DFT results

With r2SCAN, we obtain for a (20-1)-oriented monoclinic Y4Al2O9 surface an adsorption energy of whole H2 in r2SCAN of -0.25 eV.

With r2SCAN, we obtain for a (10-1)-oriented Ta11Al4 surface in P2/m an adsorption energy of whole H2 in r2SCAN of -0.62 eV.

With r2SCAN, we obtain for a (100)-oriented MgZr3 surface in Pm-3m an adsorption energy of whole H2 in r2SCAN of -0.53 eV.

Calculations on the (100) surface of Ti8CN7 in Fm-3m with r2SCAN yield an adsorption energy of whole H2 in r2SCAN of -0.10 eV.

Calculations on a (11-2)-oriented orthorhombic YNiO3 surface with r2SCAN yield an adsorption energy of whole H2 in r2SCAN of -0.14 eV.

Calculations on a (11-3)-oriented orthorhombic LuNiO3 surface with r2SCAN yield an adsorption energy of whole H2 in r2SCAN of -0.19 eV.

With r2SCAN, we obtain for a (010)-oriented AgMg2InSe4 surface in Cm an adsorption energy of whole H2 in r2SCAN of -0.14 eV.

Calculations on a (210)-oriented Ca2SnO4 surface in P4_122 with r2SCAN yield an adsorption energy of whole H2 in r2SCAN of -0.14 eV.